First-principles data

Q: What does r²SCAN+rVV10 give for Bi4(P2Se6)3 (space group P21/c)?
A: The electron mass (along b) is 0.46 m_e, the electron mass (at 8° from a) is 0.73 m_e and the electron mass (at 8° from the normal to the ab plane) is 4.9 m_e.

Q: What does r²SCAN+rVV10 give for C3H10HgI3N (space group P21/c, no. 14)?
A: The electron mass (along b) is 0.34 m_e, the electron mass (at 9° from the normal to the ab plane) is 0.61 m_e and the electron mass (at 9° from a) is 1.4 m_e.

Q: What does r²SCAN+rVV10 give for CrB6H16 (space group P-1)?
A: The electron mass (at 10° from b) is 1.8 m_e, the electron mass (at 23° from a) is 8.5 m_e and the electron mass (at 17° from [111]) is 25 m_e.

Task: estimate the r2SCAN meta-GGA result for dipotassium acetylide (space group I41/acd, no. 142).
Answer: electron mass (in the ab plane) 0.95 m_e and electron mass (along c) 3.3 m_e